Calculated properties

Te on Cu sites at the Σ9 (221)[1-10] STGB in fcc Cu, GB area per Te atom 0.39 nm², pulled perpendicular to the GB at 0 K with Poisson contraction suppressed, GBs spaced 12 Å apart in a 80-site bicrystal of minimum transverse size 5.1 Å, strain referred to the length L_0 of the pure bicrystal / DFT (r2SCAN) / distance between the Cu-Cu neighbours that the load stretches most (at 0% strain) 2.45 Å / radius of the largest void, to the nearest nucleus (at 0% strain) 2.0 Å